r2SCAN+rVV10 run on lanthanum bismuth telluride (La4BiTe7) (space group P-4m2) finished: average imaginary part of the interband relative permittivity (800–2500 nm) = 2.0
DFT-r2SCAN run on holmium molybdenum sulfide (HoMo6S8) (space group R-3) finished: average imaginary part of the interband relative permittivity (800–2500 nm) = 2.9
DFT-r2SCAN run on intermetallic Pd6Cu5Au (space group Cmmm) finished: average imaginary part of the interband relative permittivity (800–2500 nm) = 26
DFT-r2SCAN run on Ir2Al5 (space group Cccm) finished: average imaginary part of the interband relative permittivity (800–2500 nm) = 21
DFT-r2SCAN run on intermetallic Cu5AgAu6 (space group Immm) finished: average imaginary part of the interband relative permittivity (800–2500 nm) = 8.4
DFT-r2SCAN run on intermetallic ScCo2Al (space group P4/mmm) finished: average imaginary part of the interband relative permittivity (800–2500 nm) = 19
DFT-r2SCAN run on intermetallic Ru2ZrGa (space group P4/mmm) finished: average imaginary part of the interband relative permittivity (800–2500 nm) = 15
DFT-r2SCAN run on intermetallic SrZnSn3 (space group I4mm) finished: average imaginary part of the interband relative permittivity (800–2500 nm) = 16